Simulation summary

PET-OMat-S (machine-learned potential) gives MoRh2W in P4/mmm a bulk modulus of 270 GPa.
MACE-MPA-0 (machine-learned potential) predicts that Ir2MgSn2 in Pmmn has a formation energy of -0.34 eV/atom.
PBEsol gives Ca2MoWO8 in P2/c (2 + 2 superlattice) a volume of 12.8 Å³/atom.
SCAN+rVV10 predicts that a freestanding sheet of At2Pb (bilayer, parallel stacking, At above subsurface At) has an ionization potential of 5.98 eV.